We ran r²SCAN on w-AlN:In with In at 8.33% of cation sites, filling adjacent (0001) cation layers successively (stress-free conditions, Al44In4N48 computational cell, concerted polarization reversal of the whole cell via the layered hexagonal geometry) (remark: the same calculation in r2SCAN+rVV10 missed its lab check; real films switch at far lower fields) and found that its ideal coercive field from the steepest point of the switching energy profile, forward is 34.8 MV/cm and its backward intrinsic coercive field (maximum-slope estimate from the switching path) is 34.8 MV/cm.

When HfO2:Sr (Pca2₁, 3.12% cation-site substitution, 1.56% of O sites vacant for charge balance) (Hf31SrO63 SQS (one configuration), (111) film strained biaxially by +1%, collective polarization reversal with role reversal of polar and spacer layers) is calculated with LDA (remark: the same calculation in r2SCAN+rVV10 missed its lab check; another path to the same state is lower; real films switch at far lower fields), the ideal coercive field from the steepest point of the switching energy profile, forward is 14.8 MV/cm and the backward intrinsic coercive field (maximum-slope estimate from the switching path) is 14.5 MV/cm.